Calculated properties

[HSE06] Cu2HgGeS3Se(010) surface (Cm), 3.9 Å film: mean distance to the nearest neighbour = 2.249 Å, distance between the film's outermost nuclei = 3.673 Å, shortest distance between two atoms = 2.188 Å
[TM] Ta3B4 (Immm): density of states within about 0.4 eV of the Fermi level = 0.272 states/eV per atom
[PET-OMAD-S (machine-learned potential)] KAuSe (Cmcm): formation energy = -0.66 eV per atom
[LDA] MgNiN(110) surface (P4/mmm), 13.2 Å film (remark: doubtful: it includes the strain energy of another functional's geometry): surface energy = 1.00 J/m²
[MACE-MPA-0 (machine-learned potential)] Cd4O2SeS (I-4): formation energy = -0.86 eV per atom
[r2SCAN] elpasolite Rb2NaCuF6, Ag-for-Cu substitution (Ag(Cu)), 1 in 4: substitution energy = 2.29 eV
[PET-OMat-S (machine-learned potential)] NbMo3SSe7 (P3m1), neutral Mo vacancy (site 2 of 3), 36-atom cell, from the pure elements (remark: doubtful: it includes the strain energy of another functional's geometry): formation energy = 4.96 eV
[HLE16] ordered Mg0.25Hg0.5Zn0.25Te(11-20) surface (R3m), 6.8 Å film: electron affinity = 4.73 eV
[PET-MAD-S 1.6 (machine-learned potential)] ordered Mg0.2Cd0.4Zn0.4S (Cm): volume = 22.3 Å³ per atom
[HISS] Cu2Ni3Sn2 (Cm), (010) surface, 3.9 Å film (remark: doubtful: it includes the strain energy of another functional's geometry): surface energy = 1.17 J/m²
[PBEsol] Ti4N5 (I4/m), vanadium-for-Ti substitution, 1 in 16: density of states within about 0.4 eV of the Fermi level = 0.256 states/eV per atom
[r2SCAN] scandium orthoarsenate (Cmcm): bulk modulus = 86 GPa